Q: What does rev-vdW-DF2 give for the reaction Ir(EtCp)* → Ir(cyclo[C(CHCH3)CHCHCHCH])* + H* on Ir(111) (remark: this method missed its lab check)?
A: The forward activation barrier from the adsorbed reactant is 0.78 eV.

Task: estimate the optB88-vdW//rev-vdW-DF2 result for the elementary step cyclo[C(CH3)CH2CH2CH2CH2CH2]* → cyclo[C(CH3)CH2CH2CH2CH2CH]* + H* on the Mo(110) surface (remark: the same calculation in rev-vdW-DF2 missed its lab check).
Answer: forward activation barrier from the adsorbed reactant 0.20 eV

Task: estimate the RPBE//rev-vdW-DF2 result for CH3CCH(a) → CH3CC(a) + H(a) on the Si-terminated (110) face of Mo5Si3.
Answer: forward activation barrier from the adsorbed reactant 1.58 eV and transition-state energy referenced to the vapor-phase reactant -0.23 eV

Q: What does RPBE//rev-vdW-DF2 give for the reaction C2H2* → CHC* + H* on Rh(211)?
A: The forward activation barrier from the adsorbed reactant is 0.20 eV and the transition-state energy referenced to the vapor-phase reactant is -2.05 eV.

Q: What does rev-vdW-DF2 give for CH3CH(a) → CH3(a) + CH(a) at the Si-terminated CoSi2(111) surface (remark: this method missed its lab check)?
A: The forward activation barrier from the adsorbed reactant is 2.07 eV.

Task: estimate the RPBE//rev-vdW-DF2 result for cyclo[C(CH2CH3)(SiI3)CHCHCHCH]* + * → cyclo[C(CH2CH3)(SiI2)CHCHCHCH]* + I* on NiSi(111) (Ni/Si-terminated) (remark: the barrier may be too low, as DFT didn't follow the whole path).
Answer: forward activation barrier from the adsorbed reactant 0.65 eV and transition-state energy referenced to the vapor-phase reactant 0.53 eV

Q: What does RPBE//rev-vdW-DF2 give for surface decomposition of CH4* to CH3* + H* on the Si termination of TiSi2(111) in the C54 phase?
A: The forward activation barrier from the adsorbed reactant is 1.71 eV and the transition-state energy referenced to the vapor-phase reactant is 1.77 eV.

Q: What does r2SCAN+rVV10//rev-vdW-DF2 give for breakdown of CHC already adsorbed on ruthenium (0001) into CH* and adsorbed C (remark: the same calculation in rev-vdW-DF2 missed its lab check)?
A: The forward activation barrier from the adsorbed reactant is 1.07 eV.